Relaxed structures from a DFT study of C on O's site next to a vacancy of O in HfO2 (P21/c)

They can include metastable forms and reference structures, such as a clean host or a free molecule. Learned potentials proposed many of the starting structures, and made any amorphous part.

A periodic cell (CHf48O94, charge +3, net moment 1 μB), relaxed in HSE06:
143
Lattice="-4.2489 10.3633 -5.2169 4.2489 10.3633 5.2169 11.0918 -5.1816 -5.2374" pbc="T T T"
Hf 7.652 5.363 -8.8
O 6.061 6.475 -7.858
O 6.654 3.877 -7.732
O 6.639 9.036 -7.707
O 8.434 0.889 -7.08
O 8.528 6.168 -7.116
O 8.504 11.239 -7.07
O 3.342 6.047 -7.026
Hf 5.034 4.969 -6.707
Hf 5.074 10.163 -6.719
Hf 7.269 2.391 -6.311
Hf 2.194 7.558 -6.306
Hf 7.293 7.582 -6.274
O 9.015 3.468 -6.072
O 9.143 -1.74 -5.973
O 3.869 3.467 -5.975
O 3.918 8.637 -6.025
O -1.199 8.656 -6.038
O 9.001 8.682 -5.997
O 10.853 6.409 -5.351
O 10.852 11.671 -5.373
O 10.904 1.015 -5.337
O 5.726 1.257 -5.333
O 5.744 6.43 -5.297
O 0.611 6.463 -5.327
O 0.597 11.646 -5.321
O 5.731 11.623 -5.331
O 6.207 3.913 -5.113
O 1.114 9.117 -5.116
O 6.22 9.109 -5.103
O 8.061 1.698 -4.466
O 8.051 12.078 -4.452
O 2.955 6.874 -4.428
O 8.074 6.874 -4.44
O 2.913 12.098 -4.414
Hf 9.72 13.198 -4.181
Hf 4.636 2.79 -4.131
Hf 9.748 2.795 -4.143
Hf -0.477 8.024 -4.146
Hf 4.657 7.985 -4.135
Hf 9.762 8 -4.141
Hf 4.649 13.165 -4.132
Hf -0.243 13.256 -4.086
Hf 9.687 -2.388 -4.012
Hf 11.927 10.617 -3.753
Hf 6.867 0.224 -3.71
Hf 1.741 5.424 -3.718
Hf 6.882 5.388 -3.703
Hf 11.947 5.383 -3.734
Hf 1.768 10.568 -3.696
Hf 6.873 10.582 -3.692
Hf 6.856 15.734 -3.7
Hf 12.032 0.186 -3.644
O -1.627 9.634 -3.486
O 8.581 -0.857 -3.388
O 8.596 4.282 -3.426
O 3.472 9.489 -3.424
O 8.592 9.491 -3.412
O 8.564 14.646 -3.386
O 3.504 14.694 -3.408
O 3.371 4.192 -3.312
O 5.316 1.33 -2.725
O 10.436 1.337 -2.736
O 0.173 6.544 -2.731
O 5.303 6.5 -2.721
O 10.45 6.522 -2.731
O 0.189 11.732 -2.727
O 5.293 11.687 -2.723
O 10.388 11.738 -2.749
O 5.308 16.875 -2.732
O 0.589 3.917 -2.563
O 5.817 -1.341 -2.516
O 5.771 3.852 -2.508
O 10.902 3.859 -2.514
O 0.641 9.038 -2.5
O 5.788 9.02 -2.513
O 10.922 9.046 -2.517
O 0.732 14.235 -2.497
O 5.792 14.2 -2.503
O 12.793 6.092 -1.859
O 2.57 0.832 -1.843
O 7.62 0.885 -1.818
O 2.499 6.028 -1.82
O 7.631 6.052 -1.83
O 2.483 11.209 -1.805
O 7.613 11.239 -1.81
O 2.516 16.44 -1.791
Hf -1.006 5.006 -1.632
Hf 4.273 -0.235 -1.541
Hf 1.626 2.513 -1.496
Hf 4.259 5.011 -1.543
Hf 9.342 4.968 -1.53
Hf 4.211 10.133 -1.537
Hf -0.888 10.154 -1.534
Hf 9.337 10.156 -1.541
Hf -0.875 15.324 -1.513
Hf 4.243 15.332 -1.524
Hf 6.464 2.379 -1.102
Hf 11.528 2.376 -1.109
Hf 1.319 7.516 -1.082
Hf 6.474 7.571 -1.11
Hf 11.586 7.571 -1.109
Hf 1.34 12.723 -1.079
Hf 6.421 12.728 -1.085
Hf 1.355 17.928 -1.109
O 13.25 3.453 -0.857
O 8.166 3.463 -0.812
O 3.031 8.606 -0.826
O 8.188 8.645 -0.82
O 3.047 13.812 -0.825
O 3.154 3.458 -0.689
O 4.9 6.446 -0.123
O 10.033 6.446 -0.136
O 4.855 11.604 -0.111
O 10.468 3.917 0.098
O 5.438 3.963 0.132
O 0.226 9.041 0.112
O 5.355 9.089 0.077
O 10.52 9.104 0.09
O 0.226 14.302 0.093
O 5.34 14.296 0.098
O 0.129 19.724 0.068
O 0.47 3.46 0.231
C 0.728 2.099 0.407
O 2.089 6.838 0.787
O 12.349 6.837 0.766
O 7.216 6.924 0.782
O 2.063 12.061 0.791
O 7.15 12.074 0.823
O 2.017 17.355 0.823
Hf 3.802 7.932 1.04
Hf 3.756 13.163 1.043
Hf 8.944 7.986 1.062
Hf 6.075 5.447 1.525
Hf 6.027 10.512 1.478
O 2.546 14.689 1.74
O 2.584 9.436 1.775
O 7.759 9.479 1.78
O 2.605 4.176 1.851
O 4.45 6.492 2.48
O 4.463 11.689 2.513
O 4.928 8.997 2.672
Hf 3.314 10.085 3.544

A periodic cell (CHf48O94, charge +1, net moment 1 μB), relaxed in HSE06:
143
Lattice="-4.2489 10.3633 -5.2169 4.2489 10.3633 5.2169 11.0918 -5.1816 -5.2374" pbc="T T T"
Hf 7.722 5.421 -8.867
O 6.063 6.465 -7.916
O 6.63 3.85 -7.744
O 6.632 9.054 -7.689
O 8.415 0.861 -7.078
O 3.335 6.033 -7.019
O 8.476 11.226 -7.022
O 8.416 5.938 -6.933
Hf 5.06 4.962 -6.736
Hf 5.07 10.152 -6.735
Hf 7.268 2.392 -6.327
Hf 2.188 7.554 -6.311
Hf 7.319 7.552 -6.331
O 9.066 3.368 -6.1
O -1.178 8.616 -6.058
O 9.046 8.614 -6.087
O 9.206 -1.731 -5.995
O 3.9 3.433 -6.026
O 3.909 8.635 -6.034
O 10.849 6.411 -5.35
O 10.848 11.656 -5.363
O 10.904 1.016 -5.341
O 5.728 1.25 -5.341
O 0.611 6.447 -5.333
O 5.735 6.433 -5.327
O 0.581 11.619 -5.324
O 5.726 11.623 -5.337
O 6.221 3.915 -5.126
O 1.112 9.114 -5.124
O 6.221 9.107 -5.112
O 8.048 1.707 -4.451
O 2.924 6.913 -4.414
O 8.037 6.933 -4.417
O 2.909 12.094 -4.424
O 8.034 12.099 -4.428
Hf -0.468 8.016 -4.151
Hf 9.763 7.986 -4.152
Hf 9.741 13.202 -4.162
Hf 9.803 -2.405 -4.067
Hf 4.64 2.798 -4.14
Hf 9.745 2.793 -4.145
Hf 4.654 7.992 -4.145
Hf -0.501 13.187 -4.138
Hf 4.637 13.171 -4.143
Hf 11.927 10.608 -3.757
Hf 6.881 0.208 -3.709
Hf 12.031 0.213 -3.653
Hf 1.756 5.407 -3.711
Hf 6.872 5.403 -3.72
Hf 11.971 5.391 -3.721
Hf 1.737 10.584 -3.703
Hf 6.87 10.58 -3.706
Hf 6.868 15.761 -3.707
O 8.605 4.31 -3.459
O -1.581 9.641 -3.501
O 8.607 -0.885 -3.424
O 3.473 4.323 -3.439
O 3.47 9.509 -3.437
O 8.612 9.512 -3.447
O 3.475 14.688 -3.427
O 8.56 14.664 -3.413
O 10.382 11.716 -2.75
O 5.302 1.328 -2.729
O 10.421 1.353 -2.733
O 0.173 6.545 -2.735
O 5.306 6.513 -2.73
O 10.432 6.531 -2.736
O 0.135 11.716 -2.732
O 5.293 11.695 -2.733
O 5.295 16.875 -2.741
O 5.802 -1.347 -2.523
O 5.79 3.848 -2.52
O 0.615 3.893 -2.5
O 10.899 3.864 -2.511
O 0.662 9.026 -2.502
O 5.779 9.026 -2.513
O 10.928 9.04 -2.517
O 0.684 14.207 -2.505
O 5.777 14.205 -2.509
O 2.503 0.783 -1.794
O 7.604 0.872 -1.821
O 2.486 6.021 -1.801
O 7.618 6.045 -1.831
O 12.754 6.077 -1.846
O 2.464 11.218 -1.814
O 7.598 11.213 -1.803
O 2.483 16.405 -1.79
Hf -0.984 5.028 -1.657
Hf 4.252 -0.231 -1.544
Hf 4.239 4.979 -1.548
Hf 9.337 4.975 -1.54
Hf -0.896 10.136 -1.518
Hf 4.203 10.145 -1.55
Hf 9.336 10.149 -1.545
Hf -0.869 15.345 -1.524
Hf 4.216 15.331 -1.535
Hf 1.427 2.375 -1.276
Hf 6.425 2.382 -1.091
Hf 11.529 2.384 -1.097
Hf 1.324 7.531 -1.082
Hf 6.448 7.557 -1.105
Hf 11.605 7.574 -1.094
Hf 1.313 12.738 -1.103
Hf 6.426 12.734 -1.096
Hf 1.341 17.939 -1.103
O 3.129 3.386 -0.891
O 8.151 3.462 -0.828
O 13.254 3.462 -0.84
O 3.038 8.615 -0.836
O 8.177 8.628 -0.835
O 3.05 13.797 -0.838
O 4.871 6.445 -0.124
O 10.029 6.451 -0.144
O 4.856 11.611 -0.125
O 5.339 3.937 0.105
O 10.453 3.93 0.097
O 0.224 9.056 0.114
O 5.35 9.101 0.083
O 10.502 9.105 0.085
O 0.226 14.301 0.095
O 5.341 14.291 0.106
O 0.196 19.601 0.082
O 0.647 3.489 0.416
O 2.039 6.938 0.821
O 7.187 6.902 0.786
O 12.336 6.891 0.78
O 2.051 12.091 0.794
O 7.149 12.098 0.828
O 2.025 17.345 0.83
C 1.377 2.236 0.896
Hf 3.789 7.972 1.061
Hf 8.913 7.979 1.055
Hf 3.766 13.161 1.051
Hf 6.003 5.396 1.513
Hf 6.013 10.539 1.489
O 2.572 14.706 1.717
O 2.72 4.44 1.765
O 2.612 9.497 1.777
O 7.749 9.494 1.765
O 4.449 6.53 2.493
O 4.442 11.684 2.483
O 4.925 9.019 2.689
Hf 3.341 10.118 3.641

A periodic cell (CHf48O94, charge +2), relaxed in HSE06:
143
Lattice="-4.2489 10.3633 -5.2169 4.2489 10.3633 5.2169 11.0918 -5.1816 -5.2374" pbc="T T T"
Hf 7.787 5.345 -8.799
O 6.185 6.533 -7.948
O 6.634 9.049 -7.714
O 6.649 3.843 -7.648
O 8.497 11.37 -7.094
O 8.5 0.832 -7.013
O 3.363 6.069 -7.04
O 8.505 6.054 -6.968
Hf 5.074 4.995 -6.72
Hf 5.038 10.112 -6.744
Hf 7.325 2.349 -6.275
Hf 2.176 7.554 -6.306
Hf 7.314 7.587 -6.301
O 9.071 -1.83 -6.055
O 9.034 3.435 -6.031
O 3.91 3.497 -6.012
O 3.904 8.618 -6.031
O -1.237 8.691 -6.012
O 9.013 8.701 -6.027
O 5.697 11.603 -5.355
O 10.911 -4.544 -5.302
O 5.737 1.243 -5.321
O 10.859 1.193 -5.335
O 0.608 6.45 -5.331
O 5.749 6.451 -5.333
O 10.859 6.455 -5.336
O 0.609 11.621 -5.321
O 10.814 11.741 -5.342
C 10.899 14.551 -5.272
O 6.226 3.928 -5.091
O 1.098 9.106 -5.114
O 6.217 9.125 -5.125
O 8.064 12.187 -4.575
O 8.044 1.702 -4.403
O 2.935 6.898 -4.425
O 8.044 6.949 -4.402
O -2.222 12.087 -4.406
O 2.921 12.098 -4.411
Hf 9.747 2.79 -4.157
Hf 9.699 -2.366 -4.089
Hf 4.666 2.824 -4.136
Hf -0.454 7.974 -4.137
Hf 4.656 7.991 -4.141
Hf 9.768 8.022 -4.149
Hf -0.459 13.168 -4.098
Hf 4.618 13.193 -4.122
Hf 9.76 13.17 -3.975
Hf 6.829 0.212 -3.694
Hf 11.988 0.192 -3.719
Hf 1.769 5.397 -3.698
Hf 6.887 5.408 -3.708
Hf 11.921 5.386 -3.736
Hf 1.754 10.576 -3.696
Hf 6.896 10.602 -3.718
Hf 12.016 10.602 -3.711
Hf 6.856 15.75 -3.693
O 8.562 -0.896 -3.422
O 3.48 4.302 -3.405
O 8.61 4.323 -3.441
O -1.618 9.466 -3.362
O 3.483 9.506 -3.435
O 8.622 9.556 -3.447
O 8.543 14.642 -3.382
O 3.457 14.694 -3.413
O 5.328 11.714 -2.753
O 5.298 1.347 -2.718
O 10.368 1.298 -2.736
O 0.19 6.503 -2.718
O 5.311 6.529 -2.729
O 10.413 6.509 -2.743
O 0.184 11.697 -2.707
O 10.471 11.688 -2.688
O 5.294 16.882 -2.727
O 5.786 -1.336 -2.504
O 0.695 3.839 -2.492
O 10.889 3.812 -2.508
O 5.8 3.86 -2.492
O 0.689 9.024 -2.5
O 10.905 9.016 -2.509
O 5.82 9.059 -2.55
O 0.657 14.221 -2.482
O 5.759 14.231 -2.508
O 2.522 0.871 -1.862
O 7.668 11.303 -1.881
O 7.59 0.855 -1.806
O 12.684 5.946 -1.817
O 7.617 6.044 -1.816
O 2.521 6.052 -1.831
O 2.505 11.255 -1.817
O 2.479 16.464 -1.81
Hf 4.229 10.162 -1.562
Hf 4.23 -0.213 -1.526
Hf -0.883 4.92 -1.52
Hf 4.244 4.978 -1.54
Hf 9.317 4.971 -1.537
Hf -0.861 10.133 -1.497
Hf 9.352 10.147 -1.533
Hf -0.892 15.386 -1.515
Hf 4.191 15.365 -1.529
Hf 11.355 2.295 -1.145
Hf 1.43 2.377 -1.08
Hf 6.43 2.378 -1.083
Hf 1.33 7.527 -1.102
Hf 11.547 7.533 -1.105
Hf 6.456 7.577 -1.12
Hf 1.327 12.745 -1.083
Hf 6.451 12.768 -1.113
Hf 1.282 18.014 -1.11
O 3.057 3.453 -0.808
O 8.168 3.45 -0.814
O 3.034 8.657 -0.829
O 8.172 8.651 -0.838
O 3.027 13.844 -0.799
O 4.887 6.444 -0.134
O 9.982 6.424 -0.126
O 4.892 11.635 -0.142
O 5.369 9.119 0.018
O 0.224 3.792 0.133
O 5.334 3.931 0.123
O 10.487 3.904 0.084
O 0.227 9.091 0.108
O 10.489 9.087 0.095
O 0.241 14.345 0.113
O 5.353 14.305 0.094
O 2.098 6.82 0.731
O 7.215 12.09 0.748
O 7.179 6.917 0.779
O 12.293 6.873 0.784
O 2.102 12.027 0.822
O 2.04 17.312 0.796
Hf 3.803 7.937 0.994
Hf 3.801 13.198 1.047
Hf 8.91 7.972 1.064
Hf 6.085 10.57 1.438
Hf 6.002 5.42 1.526
O 2.595 4.302 1.836
O 2.465 9.287 1.826
O 7.767 9.504 1.765
O 2.624 14.677 1.798
O 4.421 6.527 2.487
O 4.959 9.028 2.525
O 4.484 11.736 2.47
Hf 3.409 10.244 3.322

A periodic cell (CHf48O94), relaxed in HSE06:
143
Lattice="-4.2489 10.3633 -5.2169 4.2489 10.3633 5.2169 11.0918 -5.1816 -5.2374" pbc="T T T"
Hf 7.657 5.348 -9.025
O 6.147 6.491 -7.994
O 6.64 3.83 -7.664
O 6.649 9.014 -7.744
O 8.461 6.052 -7.054
O 8.505 11.35 -7.076
O 8.511 0.868 -7.035
O 3.358 6.054 -7.041
Hf 5.081 4.974 -6.751
Hf 5.043 10.091 -6.78
Hf 7.319 2.353 -6.288
Hf 2.169 7.544 -6.31
Hf 7.317 7.543 -6.341
O 9.025 -1.731 -6.057
O 3.91 3.488 -6.014
O 9.019 3.462 -6.025
O 3.894 8.622 -6.033
O -1.244 8.659 -6.029
O 9.008 8.666 -6.023
O 10.877 -3.775 -5.408
O 10.852 1.285 -5.351
O 5.746 6.443 -5.355
O 5.697 11.593 -5.374
O 5.737 1.244 -5.323
O 0.613 6.44 -5.334
O 10.848 6.425 -5.345
O 10.82 11.503 -5.284
O 0.622 11.618 -5.329
C 10.986 14.265 -5.256
O 6.219 3.925 -5.091
O 1.089 9.1 -5.112
O 6.215 9.114 -5.135
O 8.057 12.152 -4.582
O 8.047 1.712 -4.413
O 2.947 6.888 -4.44
O 8.05 6.905 -4.431
O -2.164 12.059 -4.444
O 2.934 12.078 -4.421
Hf 9.782 -2.375 -4.169
Hf 9.758 2.807 -4.164
Hf 4.662 7.989 -4.153
Hf 4.657 2.819 -4.131
Hf -0.501 7.989 -4.147
Hf 9.777 7.972 -4.147
Hf -0.471 13.169 -4.119
Hf 4.626 13.187 -4.129
Hf 9.805 13.118 -3.992
Hf 6.851 0.208 -3.696
Hf 12.004 0.231 -3.731
Hf 1.763 5.408 -3.7
Hf 6.879 5.4 -3.708
Hf 11.99 5.357 -3.69
Hf 1.747 10.571 -3.699
Hf 6.906 10.589 -3.732
Hf 12.006 10.55 -3.716
Hf 6.879 15.75 -3.696
O 8.574 -0.88 -3.437
O 3.473 4.302 -3.395
O 8.599 4.321 -3.427
O -1.681 9.479 -3.418
O 3.466 9.471 -3.419
O 8.613 9.515 -3.441
O 8.536 14.619 -3.403
O 3.46 14.68 -3.426
O 5.334 11.701 -2.768
O 5.306 1.348 -2.718
O 10.382 1.296 -2.746
O 0.195 6.52 -2.726
O 5.316 6.531 -2.733
O 10.444 6.487 -2.737
O 0.19 11.696 -2.717
O 10.475 11.651 -2.67
O 5.294 16.878 -2.728
O 5.785 -1.338 -2.5
O 10.887 3.802 -2.501
O 0.691 3.864 -2.509
O 5.793 3.863 -2.487
O 0.65 9.04 -2.504
O 5.813 9.05 -2.542
O 10.895 8.999 -2.502
O 0.655 14.209 -2.478
O 5.76 14.22 -2.515
O 2.528 0.899 -1.853
O 7.667 11.29 -1.886
O 7.602 0.858 -1.811
O 2.527 6.096 -1.834
O 7.622 6.054 -1.817
O 2.516 11.248 -1.833
O 2.472 16.402 -1.806
O 12.693 5.934 -1.731
Hf 4.231 10.158 -1.558
Hf 4.206 -0.223 -1.524
Hf -0.875 4.97 -1.525
Hf 4.234 4.987 -1.521
Hf 9.325 4.97 -1.535
Hf 9.349 10.136 -1.53
Hf -0.93 10.157 -1.544
Hf -0.894 15.33 -1.504
Hf 4.177 15.353 -1.531
Hf 11.369 2.281 -1.142
Hf 1.384 2.413 -1.099
Hf 6.429 2.376 -1.085
Hf 11.567 7.536 -1.084
Hf 1.326 7.573 -1.095
Hf 6.443 7.569 -1.103
Hf 1.318 12.719 -1.077
Hf 6.455 12.762 -1.119
Hf 1.199 18.005 -1.046
O 3.057 3.509 -0.776
O 8.17 3.45 -0.817
O 8.157 8.65 -0.824
O 3.013 8.715 -0.762
O 3.037 13.81 -0.803
O 4.9 11.627 -0.158
O 9.982 6.424 -0.122
O 4.874 6.456 -0.113
O 5.365 9.114 0.041
O 5.358 3.93 0.126
O 10.49 3.899 0.081
O 0.251 3.978 0.1
O 0.24 9.107 0.126
O 10.472 9.091 0.101
O 0.265 14.223 0.131
O 5.36 14.296 0.096
O 7.214 12.086 0.746
O 2.097 6.87 0.753
O 7.18 6.911 0.788
O 12.296 6.906 0.802
O 2.113 12.003 0.822
O 2.054 17.251 0.797
Hf 3.799 7.995 1.075
Hf 8.906 7.976 1.075
Hf 3.809 13.182 1.053
Hf 5.998 5.423 1.55
Hf 6.058 10.572 1.462
O 2.588 4.299 1.829
O 7.766 9.51 1.773
O 2.628 14.652 1.802
O 2.526 9.33 1.982
O 4.508 11.728 2.444
O 4.404 6.54 2.516
O 4.989 9.066 2.581
Hf 3.489 10.299 3.602

A periodic cell (CHf48O94, charge -1, net moment 1 μB), relaxed in HSE06:
143
Lattice="-4.2489 10.3633 -5.2169 4.2489 10.3633 5.2169 11.0918 -5.1816 -5.2374" pbc="T T T"
Hf 7.67 5.348 -9.009
O 6.144 6.505 -7.976
O 6.631 3.843 -7.671
O 6.65 9.023 -7.739
O 8.507 11.304 -7.068
O 8.497 0.877 -7.044
O 3.354 6.056 -7.037
O 8.47 6.053 -7.032
Hf 5.077 4.97 -6.756
Hf 5.068 10.13 -6.769
Hf 7.304 2.365 -6.308
Hf 7.31 7.543 -6.339
Hf 2.177 7.552 -6.314
O 9.008 -1.707 -6.041
O 3.901 3.479 -6.018
O 9.015 3.461 -6.029
O -1.206 8.636 -6.043
O 3.9 8.638 -6.037
O 9.01 8.659 -6.029
O 10.838 -3.787 -5.395
O 10.845 1.279 -5.357
O 5.738 6.443 -5.351
O 5.714 11.617 -5.359
O 5.731 1.255 -5.334
O 0.625 6.435 -5.338
O 10.847 6.427 -5.346
O 10.827 11.518 -5.308
O 0.618 11.616 -5.335
O 6.21 3.927 -5.095
O 1.101 9.104 -5.112
O 6.214 9.116 -5.133
O 8.042 12.093 -4.511
O 8.043 1.718 -4.422
O 2.942 6.895 -4.435
O 8.039 6.907 -4.428
O -2.173 12.062 -4.446
O 2.929 12.079 -4.424
Hf 9.774 -2.373 -4.161
Hf 9.76 2.807 -4.155
Hf 4.657 7.991 -4.155
Hf 4.649 2.814 -4.136
Hf -0.492 7.988 -4.149
Hf 9.767 7.979 -4.148
Hf -0.479 13.166 -4.13
Hf 4.638 13.177 -4.14
Hf 9.791 13.159 -4.086
Hf 6.86 0.215 -3.701
Hf 11.994 0.229 -3.726
Hf 1.757 5.404 -3.704
Hf 6.871 5.399 -3.708
Hf 11.984 5.372 -3.689
Hf 1.746 10.573 -3.701
Hf 6.888 10.59 -3.728
Hf 11.992 10.567 -3.721
Hf 6.875 15.756 -3.704
O 8.581 -0.863 -3.43
O 3.47 4.308 -3.406
O 8.587 4.314 -3.426
O -1.653 9.485 -3.414
O 3.468 9.481 -3.424
O 8.596 9.501 -3.433
O 8.542 14.643 -3.405
O 3.464 14.673 -3.429
O 5.315 11.698 -2.751
O 5.306 1.345 -2.725
O 10.406 1.319 -2.748
O 0.193 6.517 -2.73
O 5.306 6.523 -2.736
O 10.416 6.502 -2.742
O 0.188 11.696 -2.721
O 10.449 11.675 -2.702
O 5.294 16.881 -2.733
O 5.785 -1.335 -2.505
O 10.884 3.83 -2.504
O 0.678 3.854 -2.506
O 5.783 3.857 -2.492
O 0.664 9.034 -2.502
O 5.794 9.033 -2.533
O 10.891 9.013 -2.509
O 0.659 14.204 -2.488
O 5.765 14.214 -2.511
O 7.634 11.262 -1.852
O 2.52 0.89 -1.847
O 7.606 0.869 -1.813
O 12.687 5.996 -1.77
O 2.513 6.079 -1.829
O 7.613 6.051 -1.818
O 2.508 11.239 -1.827
O 2.48 16.391 -1.814
Hf 4.225 10.151 -1.552
Hf 4.207 -0.223 -1.531
Hf -0.89 4.969 -1.526
Hf 4.222 4.977 -1.523
Hf 9.327 4.967 -1.535
Hf 9.339 10.147 -1.54
Hf -0.925 10.152 -1.538
Hf -0.889 15.326 -1.513
Hf 4.181 15.345 -1.534
Hf 11.487 2.338 -1.113
Hf 1.349 2.387 -1.096
Hf 6.428 2.377 -1.087
Hf 11.558 7.547 -1.094
Hf 1.321 7.567 -1.095
Hf 6.439 7.564 -1.104
Hf 1.317 12.721 -1.08
Hf 6.442 12.753 -1.108
Hf 1.222 18.007 -1.046
O 3.044 3.491 -0.793
O 8.152 3.459 -0.816
O 8.156 8.645 -0.826
O 3.022 8.686 -0.786
O 3.038 13.808 -0.803
O 4.872 6.448 -0.12
O 9.977 6.436 -0.128
O 4.884 11.62 -0.141
O 5.36 9.112 0.049
C 0.047 19.465 0.018
O 5.348 3.927 0.119
O 10.462 3.92 0.093
O 0.244 3.97 0.102
O 0.236 9.105 0.121
O 10.461 9.108 0.1
O 0.258 14.234 0.125
O 5.351 14.288 0.105
O 2.085 6.875 0.762
O 7.178 6.91 0.788
O 12.284 6.918 0.801
O 2.096 12.024 0.809
O 7.194 12.089 0.766
O 2.082 17.231 0.791
Hf 3.793 7.991 1.074
Hf 8.901 7.983 1.071
Hf 3.794 13.171 1.07
Hf 6.001 5.416 1.546
Hf 6.027 10.571 1.483
O 2.591 4.297 1.817
O 7.752 9.51 1.772
O 2.612 14.648 1.809
O 2.544 9.376 1.91
O 4.408 6.528 2.503
O 4.469 11.703 2.468
O 4.969 9.047 2.59
Hf 3.437 10.213 3.663

A periodic cell (CHf48O94, charge -2), relaxed in HSE06:
143
Lattice="-4.2489 10.3633 -5.2169 4.2489 10.3633 5.2169 11.0918 -5.1816 -5.2374" pbc="T T T"
Hf 7.684 5.35 -8.987
O 6.146 6.517 -7.954
O 6.643 3.866 -7.655
O 6.658 9.027 -7.735
O 8.499 11.27 -7.061
O 8.5 0.888 -7.049
O 3.36 6.06 -7.03
O 8.486 6.058 -7.013
Hf 5.096 10.16 -6.762
Hf 5.083 4.964 -6.747
Hf 7.299 2.374 -6.321
Hf 7.312 7.544 -6.333
Hf 2.191 7.557 -6.314
O 9 -1.69 -6.028
O 3.898 3.474 -6.007
O 9.02 3.46 -6.03
O -1.174 8.617 -6.049
O 3.913 8.651 -6.035
O 9.018 8.653 -6.031
O 10.809 -3.808 -5.379
O 10.848 1.275 -5.363
O 5.731 1.263 -5.337
O 0.643 6.43 -5.341
O 5.741 6.444 -5.34
O 10.854 6.429 -5.345
O 10.846 11.521 -5.322
O 0.621 11.612 -5.336
O 5.731 11.628 -5.347
O 6.208 3.925 -5.085
O 1.115 9.105 -5.109
O 6.224 9.117 -5.13
O 8.042 12.081 -4.476
O 8.044 1.721 -4.427
O 2.947 6.9 -4.427
O 8.038 6.909 -4.42
O -2.176 12.064 -4.446
O 2.932 12.079 -4.423
Hf 9.776 -2.376 -4.153
Hf 4.662 7.994 -4.154
Hf 9.787 13.2 -4.166
Hf 4.646 2.807 -4.133
Hf 9.767 2.804 -4.148
Hf -0.48 7.987 -4.148
Hf 9.767 7.984 -4.148
Hf -0.485 13.162 -4.137
Hf 4.655 13.168 -4.148
Hf 6.874 0.218 -3.703
Hf 11.987 0.227 -3.721
Hf 1.759 5.401 -3.704
Hf 6.872 5.399 -3.702
Hf 11.99 5.385 -3.69
Hf 1.75 10.574 -3.699
Hf 6.883 10.597 -3.731
Hf 11.988 10.579 -3.721
Hf 6.888 15.754 -3.707
O 8.589 -0.857 -3.423
O 3.474 4.31 -3.408
O 8.585 4.309 -3.423
O -1.623 9.492 -3.406
O 3.476 9.488 -3.425
O 8.594 9.5 -3.432
O 3.474 14.667 -3.432
O 8.553 14.654 -3.376
O 10.415 1.323 -2.763
O 5.312 1.34 -2.726
O 0.2 6.518 -2.731
O 5.306 6.52 -2.732
O 10.4 6.51 -2.745
O 0.193 11.697 -2.723
O 5.31 11.696 -2.74
O 10.444 11.682 -2.714
O 5.305 16.881 -2.738
O 5.791 -1.334 -2.507
O 10.891 3.847 -2.506
O 0.678 3.857 -2.499
O 5.78 3.853 -2.488
O 0.683 9.032 -2.497
O 5.792 9.028 -2.527
O 10.894 9.018 -2.511
O 0.666 14.202 -2.491
O 5.776 14.208 -2.508
O 2.523 0.881 -1.838
O 7.615 0.876 -1.812
O 7.612 6.047 -1.814
O 12.687 6.038 -1.797
O 2.511 6.069 -1.823
O 2.509 11.233 -1.821
O 7.624 11.252 -1.837
O 2.495 16.384 -1.821
Hf 4.212 -0.227 -1.534
Hf -0.893 4.966 -1.524
Hf 4.217 4.967 -1.518
Hf 9.335 4.964 -1.534
Hf -0.914 10.148 -1.529
Hf 4.227 10.146 -1.546
Hf 9.341 10.159 -1.547
Hf -0.883 15.327 -1.518
Hf 4.193 15.34 -1.538
Hf 1.319 2.359 -1.096
Hf 6.432 2.376 -1.085
Hf 11.605 2.404 -1.088
Hf 1.324 7.564 -1.094
Hf 6.441 7.561 -1.101
Hf 11.557 7.552 -1.099
Hf 1.324 12.727 -1.081
Hf 6.441 12.746 -1.098
Hf 1.242 18.004 -1.043
O 3.037 3.475 -0.804
O 8.147 3.464 -0.815
O 8.16 8.644 -0.827
O 3.036 8.664 -0.8
O 3.048 13.808 -0.806
O 4.876 6.441 -0.121
O 9.981 6.443 -0.133
O 4.88 11.615 -0.135
O 5.344 3.922 0.118
O 10.454 3.931 0.098
O 0.241 3.96 0.106
O 0.239 9.102 0.12
O 5.361 9.108 0.061
O 10.459 9.119 0.101
O 0.259 14.239 0.123
O 5.354 14.283 0.112
C 0.166 19.471 0.055
O 2.079 6.88 0.773
O 7.183 6.908 0.787
O 12.282 6.924 0.803
O 2.091 12.044 0.8
O 7.188 12.083 0.779
O 2.113 17.211 0.788
Hf 3.791 7.988 1.081
Hf 8.903 7.988 1.069
Hf 3.794 13.165 1.084
Hf 6.009 5.41 1.544
Hf 6.002 10.57 1.506
O 2.597 4.296 1.809
O 7.743 9.504 1.779
O 2.607 14.644 1.818
O 2.562 9.417 1.854
O 4.416 6.512 2.494
O 4.465 11.707 2.473
O 4.946 9.028 2.606
Hf 3.367 10.104 3.735
